Simulation summary

We ran r²SCAN on a neutral Zn-site vacancy (V_Zn) in monoclinic Ga4 Y3 Zn4 (C2/m, no. 12) (33-atom supercell) and found that its mean radial displacement of the defect's first coordination shell (positive outward) is -0.252 Å and its largest displacement magnitude among host-lattice atoms is 1.324 Å.

We ran r²SCAN on a neutral Sb-site vacancy (V_Sb) in monoclinic Au1 Pd6 Sb2 (C2/m, no. 12) (36-atom supercell) and found that its mean radial displacement of the defect's first coordination shell (positive outward) is -0.058 Å and its largest displacement magnitude among host-lattice atoms is 0.525 Å.

When neutral Mg on the Cd site (Mg_Cd) (site 3 of 4) in monoclinic Cd2 Mg1 Se1 Te2 (Cm, no. 8) (36-atom supercell) is calculated with HSE06, the mean radial displacement of the defect's first coordination shell (positive outward) is -0.056 Å and the largest displacement magnitude among host-lattice atoms is 0.062 Å.

We ran GGA-PBEsol on a neutral Lu-site vacancy (V_Lu) in tetragonal Cu2 Lu1 O2 Sc1 Se2 (P4mm, no. 99) (32-atom supercell) and found that its mean radial displacement of the defect's first coordination shell (positive outward) is 0.120 Å and its largest displacement magnitude among host-lattice atoms is 0.172 Å.

When a neutral Si-on-Pt antisite (5-fold site) in La2Pt3AgSi4 (P-4m2) (40-atom cell) is calculated with r²SCAN, the mean radial displacement of the defect's first coordination shell (positive outward) is 0.050 Å and the largest displacement magnitude among host-lattice atoms is 0.114 Å.

We ran GGA-PBEsol on a neutral Co-site vacancy (V_Co) (5-fold site) in tetragonal Co3 Cu1 Ge4 Y2 (P-4m2, no. 115) (30-atom supercell) and found that its mean radial displacement of the defect's first coordination shell (positive outward) is -0.061 Å and its largest displacement magnitude among host-lattice atoms is 0.090 Å.

We ran GGA-PBEsol on neutral Cu on the Mg site (Cu_Mg) (next to 12 Cu, 1 In and 3 Mg) in monoclinic Cu8 In1 Mg3 (Cm, no. 8) (36-atom supercell) and found that its mean radial displacement of the defect's first coordination shell (positive outward) is -0.040 Å and its largest displacement magnitude among host-lattice atoms is 0.137 Å.

When a neutral Zn vacancy (next to 4 Cu, 2 Rh and 6 Zn) in RhCu2Zn5 (C2/m) (32-atom cell) is calculated with r²SCAN, the mean radial displacement of the defect's first coordination shell (positive outward) is -0.042 Å and the largest displacement magnitude among host-lattice atoms is 0.163 Å.

We ran r²SCAN on a neutral S-site vacancy (V_S) (next to 2 Cd and 2 Hg) in tetragonal Cd1 Hg2 S3 (I-4m2, no. 119) (30-atom supercell) and found that its mean radial displacement of the defect's first coordination shell (positive outward) is -0.190 Å and its largest displacement magnitude among host-lattice atoms is 0.832 Å.

We ran r²SCAN on neutral Mn on the Hg site (Mn_Hg) in rhombohedral Hg1 Mn1 O3 (R-3, no. 148) (30-atom supercell) and found that its mean radial displacement of the defect's first coordination shell (positive outward) is -0.131 Å and its largest displacement magnitude among host-lattice atoms is 0.167 Å.

We ran r²SCAN on neutral Al on the Ir site (Al_Ir) in trigonal Ag1 Al4 Cu2 Ir1 (P3m1, no. 156) (32-atom supercell) and found that its mean radial displacement of the defect's first coordination shell (positive outward) is 0.043 Å and its largest displacement magnitude among host-lattice atoms is 0.238 Å.

We ran r²SCAN on a neutral C-site vacancy (V_C) in orthorhombic C1 S1 Ti3 (Cmcm, no. 63) (30-atom supercell) and found that its mean radial displacement of the defect's first coordination shell (positive outward) is 0.037 Å and its largest displacement magnitude among host-lattice atoms is 0.124 Å.

We ran r²SCAN on a neutral Ga-site vacancy (V_Ga) (site 5 of 5) in monoclinic Al2 As2 Ga5 P5 (Cm, no. 8) (28-atom supercell) and found that its mean radial displacement of the defect's first coordination shell (positive outward) is -0.048 Å and its largest displacement magnitude among host-lattice atoms is 0.131 Å.

We ran r²SCAN on a neutral Ga-site vacancy (V_Ga) (next to 2 As and 2 P) in orthorhombic As1 Ga2 In2 P3 (Amm2, no. 38) (32-atom supercell) and found that its mean radial displacement of the defect's first coordination shell (positive outward) is -0.156 Å and its largest displacement magnitude among host-lattice atoms is 0.261 Å.

When a neutral P-site vacancy (V_P) (site 3 of 4) in monoclinic Al1 Ga2 N1 P2 (Cm, no. 8) (36-atom supercell) is calculated with GGA-PBEsol, the mean radial displacement of the defect's first coordination shell (positive outward) is -0.515 Å and the largest displacement magnitude among host-lattice atoms is 1.477 Å.

When a neutral Al vacancy (site 5 of 7) in Al7P2As5 (Cm) (42-atom cell) is calculated with r²SCAN, the mean radial displacement of the defect's first coordination shell (positive outward) is -0.092 Å and the largest displacement magnitude among host-lattice atoms is 0.217 Å.

When a neutral Au-site vacancy (V_Au) (4-fold site) in trigonal Au4 Ga2 Mg2 Sr3 (P-3m1, no. 164) (33-atom supercell) is calculated with r²SCAN, the mean radial displacement of the defect's first coordination shell (positive outward) is 0.041 Å and the largest displacement magnitude among host-lattice atoms is 0.073 Å.

When a neutral Ga-site vacancy (V_Ga) (site 2 of 3) in orthorhombic Co1 Ga5 Ir6 (Immm, no. 71) (24-atom supercell) is calculated with GGA-PBEsol, the mean radial displacement of the defect's first coordination shell (positive outward) is 0.047 Å and the largest displacement magnitude among host-lattice atoms is 0.112 Å.

We ran r²SCAN on a neutral Zn-site vacancy (V_Zn) in tetragonal Cr1 Ru2 Zn1 (P4/mmm, no. 123) (32-atom supercell) and found that its mean radial displacement of the defect's first coordination shell (positive outward) is -0.051 Å and its largest displacement magnitude among host-lattice atoms is 0.075 Å.

We ran r²SCAN on neutral W on the Mo site (W_Mo) in rhombohedral Mo3 Ta3 W2 (R-3m, no. 166) (32-atom supercell) and found that its mean radial displacement of the defect's first coordination shell (positive outward) is 0.004 Å and its largest displacement magnitude among host-lattice atoms is 0.007 Å.

When a neutral Au-on-Al antisite in Mg2ScAu4Al (R-3m) (32-atom cell) is calculated with r²SCAN, the mean radial displacement of the defect's first coordination shell (positive outward) is 0.154 Å and the largest displacement magnitude among host-lattice atoms is 0.191 Å.

When a neutral Ge-site vacancy (V_Ge) (site 4 of 11) in monoclinic Ge11 Sn1 (Pm, no. 6) (24-atom supercell) is calculated with r²SCAN (remark: doubtful: a label or description may not fit the structure that was computed), the mean radial displacement of the defect's first coordination shell (positive outward) is -0.591 Å.

When a neutral Sn vacancy in ScNiSn (P-62m) (27-atom cell) is calculated with r²SCAN, the mean radial displacement of the defect's first coordination shell (positive outward) is 0.077 Å and the largest displacement magnitude among host-lattice atoms is 0.146 Å.

We ran GGA-PBEsol on a neutral P-site vacancy (V_P) (site 4 of 6) in orthorhombic Ga5 In3 P8 (Pmm2, no. 25) (32-atom supercell) and found that its mean radial displacement of the defect's first coordination shell (positive outward) is -0.144 Å and its largest displacement magnitude among host-lattice atoms is 0.681 Å.

When a neutral Ir-site vacancy (V_Ir) in orthorhombic Al2 Co5 Ir1 (Amm2, no. 38) (32-atom supercell) is calculated with r²SCAN, the mean radial displacement of the defect's first coordination shell (positive outward) is -0.081 Å and the largest displacement magnitude among host-lattice atoms is 0.200 Å.

When a neutral Si-site vacancy (V_Si) (site 5 of 6) in monoclinic Ni4 Pd3 Pt1 Si8 (Pm, no. 6) (32-atom supercell) is calculated with r²SCAN, the mean radial displacement of the defect's first coordination shell (positive outward) is 0.029 Å and the largest displacement magnitude among host-lattice atoms is 0.125 Å.

When a neutral O-site vacancy (V_O) in tetragonal Br1 In1 O4 Sb2 (P4/mmm, no. 123) (32-atom supercell) is calculated with r²SCAN, the mean radial displacement of the defect's first coordination shell (positive outward) is -0.005 Å and the largest displacement magnitude among host-lattice atoms is 0.233 Å.

When a neutral Si-site vacancy (V_Si) in trigonal Ge2 Si1 Ti6 (P31m, no. 157) (54-atom supercell) is calculated with r²SCAN, the mean radial displacement of the defect's first coordination shell (positive outward) is -0.136 Å and the largest displacement magnitude among host-lattice atoms is 0.335 Å.

When a neutral Te-site vacancy (V_Te) (site 2 of 2) in monoclinic In5 Te6 (C2/m, no. 12) (33-atom supercell) is calculated with r²SCAN, the mean radial displacement of the defect's first coordination shell (positive outward) is -0.085 Å and the largest displacement magnitude among host-lattice atoms is 1.384 Å.

We ran r²SCAN on neutral As on the Ga site (As_Ga) (site 1 of 3) in trigonal As2 Ga3 In3 Sb4 (P3m1, no. 156) (36-atom supercell) and found that its mean radial displacement of the defect's first coordination shell (positive outward) is 0.126 Å and its largest displacement magnitude among host-lattice atoms is 0.127 Å.

When neutral Ti on the Nb site (Ti_Nb) (next to 8 Nb) in tetragonal Nb5 Ta2 Ti1 (I4/mmm, no. 139) (32-atom supercell) is calculated with r²SCAN, the mean radial displacement of the defect's first coordination shell (positive outward) is 0.016 Å and the largest displacement magnitude among host-lattice atoms is 0.041 Å.

When a neutral Te vacancy (site 3 of 9) in InSb5Te9 (P1) (30-atom cell) is calculated with r²SCAN+D3(BJ), the mean radial displacement of the defect's first coordination shell (positive outward) is -0.067 Å and the largest displacement magnitude among host-lattice atoms is 0.224 Å.